Simulation summary

crystal, symmetry, case, method, remark, result
the reaction NHN* → N2* + H* on Mo(111), -, -, harmonic transition-state theory on optB88-vdW//rev-vdW-DF2, the same calculation in rev-vdW-DF2 missed its lab check on barriers, "log10 of the forward rate constant in s⁻¹ (200 °C) 5.8; log10 of the forward rate constant in s⁻¹ (300 °C) 7.1; log10 of the forward rate constant in s⁻¹ (400 °C) 8.1; log10 of the backward rate constant in s⁻¹ (300 °C, per site at unit coverages) 1.0"
alpha-Si3N4, P31c, interstitial As, DD-RSH-CAM, a lower state may be missing; this method missed its lab check, transition level above valence band (+3/+2) 1.21 eV; transition level below conduction band (+3/+2) 6.04 eV; transition level above valence band (+2/+1) 2.64 eV; transition level below conduction band (+2/+1) 4.61 eV; transition level above valence band (+1/0) 3.32 eV; transition level below conduction band (+1/0) 3.94 eV
short-circuited TiN(111)/Al0.67Sc0.33N(0001)/TiN(111) capacitor with a wurtzite film and Ti-terminated electrodes, -, "8 cation planes thick, ordered alloy with zigzag chains of the rarer cation, at -1% biaxial strain, rock-salt TiN strained to fit the film, abrupt single-domain model", RPBE on r2SCAN+rVV10 geometries, not checked against measurements; the electrode is strained by up to 6.5%, out-of-plane electric field in the film (negative if it opposes the polarization) 5.9 MV/cm
"amorphous Si2N2O with surface coverages of 1.7 nm⁻² for NH2, 3.4 nm⁻² for OH and 3.4 nm⁻² for NH", -, "reaction O-H* + SiH4 → O-SiH3* + H2, lateral cell area: 1.18 nm²", r2SCAN+rVV10, not checked against measurements; its edge-sharing tetrahedra may be unusually reactive; one patch of a glass that a learned potential made; the slab has a lower form, reaction energy (from the separated reactants to the separated products) -1.01 eV
a 5-layer stack of MoSe2 in AbA CaC AbA CaC AbA stacking, -, "sites lettered from the bottom, anions in capitals", rev-vdW-DF2 with spin-orbit coupling, not checked against measurements, conduction band minimum relative to the vacuum above (at 0.56 of the way from Γ to K) -4.345 eV; share of the conduction band minimum on layer 1 from the bottom 8 %; share of the conduction band minimum on layer 2 from the bottom 28 %; share of the conduction band minimum on layer 3 from the bottom 28 %; share of the conduction band minimum on layer 4 from the bottom 28 %; share of the conduction band minimum on layer 5 from the bottom 8 %
H atom elimination from CF3OCHF2 upon gas-phase electron capture to leave the CF3OCF2⁻ anion, -, parent molecule: difluoromethyl trifluoromethyl ether, r2SCAN-D4//ωB97X-D3(BJ), not checked against measurements, thermochemical threshold energy at 0 K 2.18 eV
tantalum heminitride, P-31m, H_i migration, RPBE on rescaled r2SCAN geometries, not checked against measurements; reaching this path from the most stable site may cost more, migration barrier for diffusion within the (001) plane (without zero-point energy) 0.44 eV; migration barrier for diffusion within the (001) plane (with zero-point energy from r2SCAN) 0.52 eV
Ru at the coincidence interface of Cu(111) with Ti-terminated TiN(111), -, "one solute atom per 0.66 nm², matched at 4:3 surface cells, rotated by 30°, TiN strained by -2.4% and -2.4%", DFT (PBEsol), "the same calculation in r2SCAN missed its lab check; an idealized interface, with no sites tried inside the TiN; the conductor would break within itself first", Rice-Wang change in the work of separation per solute atom (negative if embrittling) (solute on the TiN fracture surface) 0.26 eV
Ir(NH3)5(H2O)³⁺ (aq), -, "oct., spin mult. 1", B3LYP-D4/C-PCM with 12 explicit outer waters, -, mean bond length from Ir to ammonia 2.097 Å; mean bond length from Ir to water 2.111 Å; number of hydrogen bonds donated to the outer waters 10; number of hydrogen bonds accepted from the outer waters 0.00
amorphous Ga2O3, -, "Ga atom (bonded to 5 O at 1.90 to 2.00 Å), defect-free, quenched sample 3", LAK on r2SCAN geometries, such values missed their lab check; a learned potential made the glass, quadrupole coupling C_Q of ⁷¹Ga 13.3 MHz
wurtzite GaN with 20.8% Sc on the cation sublattice, -, "zero stress, one Ga38Sc10N48 special quasirandom structure (SQS)", DFT (PBEsol), not checked against measurements, longitudinal sound speed along c at open circuit 7.31 km/s
amorphous In-Zn oxide (In:Zn = 1:1), -, "In atom (bonded to 5 O; to 6 O without the defect; 2.53 Å from the defect) at an O vacancy holding two H (charge 0; as two H on metals; the missing O was bonded to 4 In; nearest metals In at 2.1 Å, In at 2.1 Å, In at 2.3 Å, In at 2.5 Å and In at 3.5 Å)", LAK on r2SCAN geometries, "such values missed their lab check, which had only other elements; a learned potential made the glass; includes a lasting rearrangement of the glass", quadrupole coupling C_Q of ¹¹⁵In -211 MHz
the gas-phase reaction Pd(hfac)2 + H2O → Pd(OH)(hfac) + Hhfac, -, hfac: hexafluoroacetylacetonato, ωB97M(2)//PBE0-D3(BJ), not checked against measurements, reaction enthalpy at 298 K 195.3 kJ/mol
"amorphous MoO3 with an OH density of 4.1 nm⁻², as a model of native Mo oxide", -, "MoO2Cl2 adsorbed on a full inhibitor layer of aniline (bound by aniline + OH* → C6H6N* + H2O; 2.7 per nm²), less one molecule per cell,, lateral cell area: 1.46 nm²", transition-state theory on optB88-vdW//r2SCAN+rVV10, not checked against measurements; a structure isn't fully relaxed; one patch of a glass that a learned potential made; with estimated vibrations, Arrhenius activation energy of molecular desorption (400 °C) 1.14 eV; log10 of the rate constant of molecular desorption in s⁻¹ (250 °C) 6.3; log10 of the rate constant of molecular desorption in s⁻¹ (400 °C) 8.8; log10 of the rate constant of molecular desorption in s⁻¹ (550 °C) 10.3
oxidation of the Si–H bond in SiF3-H by HO2⁻ in water, -, "reactants plus 3 explicit H2O, etchant conc. 1 M, multistep oxidative route", PBE0-D3(BJ)/SMD//B3LYP-D4, this method missed its lab check, "Gibbs energy barrier at 25 °C (largest rise from the reactants or any minimum reached first, even off the path) 64.5 kJ/mol; log10 of the Eyring rate per bond in s⁻¹ (25 °C, 1 mol/L of etchant) 1.5"
bcc Mo(110) / about 10 Å of melt-quenched TaN / fcc Cu(111) junction, -, "the lowest in energy of 3 small samples, listed from the bottom up, matched at 11:14 surface cells, strained by up to 1.7%, each crystal's close-packed rows turned from the last one's by 4°", LAK + Landauer transport, the same calculation in r2SCAN missed its lab check on sharp joins of pure metals; a learned potential made the glass, specific resistance 4.76 fΩ m²; mean electron reflection probability (incident from the lower Mo) 84.0 %; mean electron reflection probability (incident from the upper Cu) 84.2 %; Landauer conductance per area 0.1765 ×10¹⁵ S/m²
splitting of chemisorbed HCO into adsorbed CH and an oxygen adatom on Si-terminated CoSi2(111), -, -, optB88-vdW//rev-vdW-DF2, the same calculation in rev-vdW-DF2 missed its lab check, activation barrier from the adsorbed reactant 0.96 eV
N dangling bond (backed by two Si and one Ga) near the interface of Si3N4 on the polar faces of GaN, -, "1.1 Å into the amorphous Si3N4 from interface 1, the Ga face, (0001), of GaN against Si3N4, Fermi level at the VBM of GaN, against H2 molecules", HISS, one site in one model; not checked against measurements, formation energy from the H-passivated site (charge +1) 0.49 eV; formation energy from the H-passivated site (charge 0) 2.06 eV; formation energy from the H-passivated site (charge -1) 3.98 eV
F adlayer on the Pt(111) surface, -, simulation cell of 1.29 nm² in the surface plane, r2SCAN+rVV10//rev-vdW-DF2, -, "mean formation energy per adsorbate (0.8 per nm², against F2(g)) -2.15 eV; mean formation energy per adsorbate (2.3 per nm², against F2(g)) -2.12 eV; mean formation energy per adsorbate (4.7 per nm², against F2(g)) -2.08 eV; mean formation energy per adsorbate (7.0 per nm², against F2(g)) -2.05 eV; mean formation energy per adsorbate (9.3 per nm², against F2(g)) -2.01 eV; mean formation energy per adsorbate (11.7 per nm², against F2(g)) -1.98 eV"
3C-carborundum, F-43m, "point defect Co_Si, charge state +1", r2SCAN + T-matrix, not checked against measurements; the defect's scattering is probably a little low; a weak resonance can come from the cell's size, resonant phonon-scattering frequency 6.6 THz
"O vacancy near the interface between monoclinic HfO2(001) and amorphous SiO2, HfO2 on top", -, "2.2 Å into the amorphous SiO2 from interface 1, total charge 0, reaction: Si-Si + H2O → Si-OH + H-Si", hybrid DFT (HSE06), one path at one site in one model; a route with other bond changes is lower; an end point may not be fully relaxed; not checked against measurements, energy of the transition state relative to the neutral site alone and H2O in the gas 1.54 eV
aqueous [Pb(C6H5N3)(H2O)4]²⁺, -, "roughly square pyramidal, singlet, ligand bound by 1 ring N, protonated at ring N; ligand, in any protonation state: benzotriazole", ωB97M-V/SMD//B3LYP-D4 with no outer waters, -, Wiberg bond order from Pb to the ligand's ring N 0.28; lowest Wiberg bond order from Pb to water 0.19; highest Wiberg bond order from Pb to water 0.26
"aqueous Si–N cleavage in a silicon nitride cluster model (ring Si(NH2)2NH(SiH2NH), site Si(NH2)2-NH, etchant H3PO4)", -, "3 additional explicit water molecules, 1 M etchant, associative mechanism", PBE0-D3(BJ)/SMD//B3LYP-D4, this method missed its lab check, "Gibbs energy of the reactant complex relative to the separated reactants (25 °C) -13.5 kJ/mol; Gibbs energy of the first transition state relative to the separated reactants (Si-O forms, 25 °C) 5.1 kJ/mol; Gibbs energy of the first intermediate relative to the separated reactants (adduct, 25 °C) -44.5 kJ/mol; Gibbs energy of the second intermediate relative to the separated reactants (adduct, 25 °C) -97.5 kJ/mol; Gibbs energy of the third transition state relative to the separated reactants (Si-N breaks, 25 °C) -90.2 kJ/mol; Gibbs energy of the product complex relative to the separated reactants (25 °C) -164.1 kJ/mol"
aluminium arsenide, -, "point defect C_Al, charge state -1", DFT (r2SCAN), -, on-site force constant of C (in any direction) 8.1 eV/Å²
diamond cubic Si, Fd-3m, "vacancy of Si next to interstitial Cl, in its lowest form at each charge", hybrid DFT (HSE06), the spin is unsure, lowest principal value of the elastic dipole (positive if it expands the crystal) (charge 0) 5.8 eV; middle principal value of the elastic dipole (positive if it expands the crystal) (charge 0) 6.4 eV; highest principal value of the elastic dipole (positive if it expands the crystal) (charge 0) 10.3 eV
cobalt metal, P6_3/mmc, "suspended 1.05 nm diameter [0001]-oriented nanowire, 33 atoms per unit cell, T = 300 K, transport along the wire axis", DFT (PBEsol), not checked against measurements; a lower magnetic state may have been missed; the k-mesh may miscount a channel, ballistic conductance (Fermi level shifted by -0.2 eV) 8.40 G₀; ballistic conductance (Fermi level shifted by -0.1 eV) 9.41 G₀; ballistic conductance (Fermi level shifted by +0.1 eV) 9.47 G₀; ballistic conductance (Fermi level shifted by +0.2 eV) 9.71 G₀
an isolated pair of neutral Al and Sr atoms, -, "lowest electronic state found, relative to the separate atoms", scalar-relativistic MP2, not checked against measurements, interaction energy (0.25 Å apart) 5795.2 eV; interaction energy (0.3 Å apart) 3774.6 eV; interaction energy (0.35 Å apart) 2582.6 eV; interaction energy (0.4 Å apart) 1848.6 eV; interaction energy (0.45 Å apart) 1370.6 eV; interaction energy (0.5 Å apart) 1030.0 eV
one N atom replacing one O atom in amorphous Ga-Zn oxide (Ga:Zn atomic ratio 1:5), -, at the oxygen site bound to gallium at 1.80 and 1.82 Å and to zinc at 1.96 Å before defect formation, HISS, "a learned potential made the glass; not checked against measurements, and a related check on crystals missed; one site in one model", "reaction energy of filling the O vacancy (negative if favourable) (from ½N2, charge 0 when empty and -1 when filled, Fermi level at the conduction band minimum) -0.19 eV; reaction energy of filling the O vacancy (negative if favourable) (from ½N2, charge +2 when empty and -1 when filled, Fermi level at the conduction band minimum) -2.68 eV"
gas-phase ion-pair formation e⁻ + GeMe3(tBu) → GeMe3⁻ + tBu⁺ + e⁻, -, -, r2SCAN-D4//ωB97X-D3(BJ), not checked against measurements, thermochemical threshold energy at 0 K 8.38 eV
non-crystalline TiO2 with 4.1 surface OH groups per square nanometer, -, "reaction C4H12NOSi* + H2 → C4H13NOSi + H* at a full inhibitor layer of bis(dimethylamino)dimethylsilane (bound by SiMe2(NMe2)2 + H* → SiC4H12N* + C2H7N; 2.0 per nm²), A = 1.46 nm², P = 10 Pa", transition-state theory on rev-vdW-DF2//r2SCAN+rVV10, r2SCAN+rVV10 missed its lab check on layers' densities and losses; one patch of a glass that a learned potential made; the loss may only thin the layer, "log10 of the net rate per site in s⁻¹, ignoring competing reactions (150 °C) -19.5; log10 of the net rate per site in s⁻¹, ignoring competing reactions (250 °C) -14.2; log10 of the net rate per site in s⁻¹, ignoring competing reactions (350 °C) -11.2; log10 of the net rate per site in s⁻¹, ignoring competing reactions (450 °C) -9.2"
adsorbate-free W(100), -, "one impact of a neutral 15 eV He atom, 0° off-normal, 0 K slab, initial line of flight 1.41 and 1.74 Å from two W atoms of the top layer, depth z positive into the slab from the outermost host atom", r2SCAN molecular dynamics, "one trajectory, not a mean", gain in potential energy (at 0.5 fs) 0.05 eV; gain in potential energy (at 2.9 fs) 0.19 eV; gain in potential energy (at 5.4 fs) 0.55 eV; gain in potential energy (at 7.8 fs) 1.46 eV; gain in potential energy (at 10.5 fs) 3.98 eV; gain in potential energy (at 13.5 fs) 6.43 eV
full-Heusler LiRhGa2, -, structure optimized with r2SCAN, LAK, -, ballistic conductance per area (across the (001) plane) 0.918 ×10¹⁵ S/m²; ballistic conductance per area (across the (110) plane) 0.888 ×10¹⁵ S/m²; ballistic conductance per area (across the (111) plane) 0.920 ×10¹⁵ S/m²